DFT results

Q: What does optB86b-vdW give for the Fe(Ni) defect in intermetallic PtNiCuAl3 (space group R3m) (substituted fraction x = 1/4) (remark: doubtful: it includes the strain energy of another functional's geometry)?
A: The substitutional energy is 0.62 eV.

Q: What does PBEsol give for the C(As) defect (site 1 of 2) in ordered GaP0.5As0.5 (space group R3m) (substituted fraction x = 1/8)?
A: The substitutional energy is 2.38 eV.

Q: What does PET-OMAD-S (machine-learned potential) give for the Zr(Y) defect (next to 1 Co) in intermetallic Y2CoAgBi2 (space group R3m) (substituted fraction x = 1/8)?
A: The substitutional energy is 1.01 eV.

Task: estimate the PBEsol result for the Ni(Co) defect in rhombohedral perovskite CoLaO3 (substituted fraction x = 1/8).
Answer: substitutional energy 0.36 eV

Task: estimate the PBE result for the Fe(Al) defect in AlBN2 (space group P3m1) (1-in-9 doping, with -1.6% equibiaxial strain parallel to (0001)) (remark: doubtful: it includes the strain energy of another functional's geometry).
Answer: substitutional energy 3.77 eV

Q: What does PBE give for the Pb(Ag) defect in rhombohedral AgSbTe2 (substituted fraction x = 1/7)?
A: The substitutional energy is -0.17 eV.

Task: estimate the PBEsol result for the Ga(Cd) defect (next to 1 S and 3 Se) in Cd2HgS2Se (space group P3m1) (substituted fraction x = 1/8).
Answer: substitutional energy 0.23 eV

Q: What does WC give for the Cu(Pd) defect in palladium selenide (PdSe2) (space group Pa-3) (substituted fraction x = 1/8) (remark: doubtful: it includes the strain energy of another functional's geometry)?
A: The substitutional energy is 0.57 eV.

Task: estimate the PBEsol result for the In(Cu) defect in TaCu2LaBa2O8 (space group P4/mmm) (substituted fraction x = 1/4).
Answer: substitutional energy -1.17 eV

Task: estimate the PBEsol result for the Sb(Mg) defect (next to 2 P and 2 Se) in Mg4P2Se (space group P4/mmm) (substituted fraction x = 1/16) (remark: doubtful: it includes the strain energy of another functional's geometry).
Answer: substitutional energy 0.80 eV

Task: estimate the r²SCAN result for the Al(Pb) defect in lead bismuth telluride (Pb2Bi2Te5) (space group P-3m1) (substituted fraction x = 1/8) (remark: doubtful: it includes the strain energy of another functional's geometry).
Answer: substitutional energy 0.31 eV

Q: What does PBE give for As substituting for Si (site 5 of 5) in Ti8Si7Ge (space group P2/m) (1 in 14) (remark: doubtful: it includes the strain energy of another functional's geometry)?
A: The substitutional energy is 0.10 eV.

Q: What does SevenNet-0 (machine-learned potential) give for the Hf(Sc) defect in intermetallic LiSc2Ga2 (space group P4/mbm) (substituted fraction x = 1/12) (remark: doubtful: it relaxed to a cell whose proportions differ from the given one's by over 8%)?
A: The substitutional energy is 0.34 eV.

Task: estimate the PBEsol result for As substituting for Ge in GeSi7 (space group P-42m) (under -2.25% of biaxial strain in the (001) plane, 1 in 4).
Answer: substitutional energy 0.22 eV

Q: What does r²SCAN give for the Cd(Sc) defect in a sheet of BiScSb2Se6 (substituted fraction x = 1/4)?
A: The substitutional energy is 3.92 eV.

Task: estimate the RPBE result for the I(Se) defect in Zn2MgS2Se (space group P3m1) (ε_biaxial = +1.5%, strain plane (0001) in the ordered-cell basis, doping level 1/4).
Answer: substitutional energy 1.92 eV

Q: What does PBE+D3(BJ) give for Ge substituting for In (site 1 of 4) in In4Se3S (space group P3m1) (1 in 16)?
A: The substitutional energy is 1.28 eV.

Task: estimate the MS2 result for Cd substituting for Sb in Ag3SbSe3 (space group R3c) (1 in 4) (remark: doubtful: it includes the strain energy of another functional's geometry).
Answer: substitutional energy -0.06 eV

Task: estimate the PBEsol result for Zn substituting for Al (next to 4 As) in Al5P3As2 (space group I-4m2) (1 in 25).
Answer: substitutional energy 1.40 eV

Task: estimate the LDA result for the O(N) defect (next to 1 Si) in ZnSiN2 (space group R3m) (substituted fraction x = 1/14) (remark: doubtful: it includes the strain energy of another functional's geometry).
Answer: substitutional energy -1.55 eV

Task: estimate the LDA result for the Pb(Ga) defect in ordered In0.75Ga0.25As (space group P-43m) (substituted fraction x = 1/4) (remark: doubtful: it includes the strain energy of another functional's geometry).
Answer: substitutional energy 1.20 eV

Q: What does PBE give for the Si(As) defect (next to 1 Al and 3 Ga) in CuPt-ordered Ga0.5Al0.5As (substituted fraction x = 1/14) (remark: doubtful)?
A: The substitutional energy is 1.67 eV.

Q: What does PET-OMat-S (machine-learned potential) give for the Mn(Cr) defect (next to 1 N) in Cr2Nb2CN (space group P4mm) (substituted fraction x = 1/8)?
A: The substitutional energy is 0.06 eV.

Q: What does PBEsol give for the Ti(Sc) defect in intermetallic ScNi2 (space group Fd-3m) (substituted fraction x = 1/8)?
A: The substitutional energy is 0.61 eV.